DFT results

With transition-state theory on HSE06-D3(BJ)//r2SCAN+rVV10, we obtain for the reaction N-H* + Hf(NMe2)4 → N-Hf(NMe2)3* + HNMe2 (Hf(NMe2)4 = tetrakis(dimethylamido)hafnium) at a full inhibitor layer of butylamine (bound by BuNH2 → C4H11N*; 1.7 per nm²), less one molecule per cell, on amorphous Si3N4 with 4.3 NH2 and 4.3 NH per nm² (1.16 nm² cell, gas at 10 Pa) (remark: not checked against measurements; its edge-sharing tetrahedra may be unusually reactive; one patch of a glass that a learned potential made; the slab has a lower form; with estimated vibrations) a Arrhenius activation energy of the reaction from the adsorbed state (250 °C) of 0.37 eV, a log10 of the rate constant of the reaction from the adsorbed state in s⁻¹ (250 °C) of 9.5 and a log10 of the reaction probability per collision (250 °C) of -0.3.

Calculations on the reaction [C4H9O3P]H* + MoO2Cl2 → [C4H9O3P]MoOCl2(OH)* at a full inhibitor layer of butylphosphonic acid (bound by BuPO3H2 → PC4H10O3* + ½ H2; 5.9 per nm²) on bare Mo(110) (1.54 nm² cell, gas at 10 Pa) with transition-state theory on r2SCAN+rVV10 (remark: not checked against measurements; a higher saddle may lie on the way; the adsorbed precursor is ionized, so this holds only at about one per cell; with estimated vibrations) yield a Arrhenius activation energy of the reaction from the adsorbed state (400 °C) of 2.57 eV, a log10 of the prefactor of the reaction from the adsorbed state in s⁻¹ (400 °C) of 11.5 and a log10 of the rate constant of the reaction from the adsorbed state in s⁻¹ (400 °C) of -7.8.

Calculations on the reaction Si-H* + MoOF4 → Si-F* + MoHOF3 on Si(100)-(2×1), with one H on each dimer atom (1.18 nm² cell, gas at 10 Pa) with transition-state theory on HSE06-D3(BJ)//r2SCAN+rVV10 (remark: r2SCAN+rVV10 missed its lab check on sticking probabilities; an electron probably moves on adsorption) yield a Arrhenius activation energy of the reaction from the adsorbed state (250 °C) of 1.04 eV and a log10 of the rate constant of the reaction from the adsorbed state in s⁻¹ (250 °C) of 2.6.

Calculations on the reaction Cl* + aniline → NHPh* + HCl on α-cristobalite SiO2(101) with 4.9 Cl per nm² (1.63 nm² cell, gas at 10 Pa) with transition-state theory on r2SCAN+rVV10 (remark: this method missed its lab check on sticking probabilities) yield a Arrhenius activation energy of the reaction from the adsorbed state (250 °C) of 1.06 eV, a log10 of the prefactor of the reaction from the adsorbed state in s⁻¹ (250 °C) of 10.9, a log10 of the rate constant of the reaction from the adsorbed state in s⁻¹ (250 °C) of 0.6, a log10 of the reverse rate constant in s⁻¹ (250 °C) of 2.2 and a log10 of the reaction probability per collision (250 °C) of -12.7.